{"formula": "SrVCoP2", "sg": "I-4m2, No. 119", "xc": "GGA-PBEsol", "volume [A^3/atom]": 17.0}
{"formula": "Pt3B2", "sg": "R-3c, No. 167", "xc": "r²SCAN", "volume [A^3/atom]": 12.3}
{"formula": "Ca3PdNi", "sg": "P21/m, No. 11", "xc": "PET-OMat-S (machine-learned potential)", "volume [A^3/atom]": 25.3}
{"formula": "Ta2WMn", "sg": "Pmma, No. 51", "xc": "HSE", "volume [A^3/atom]": 15.5}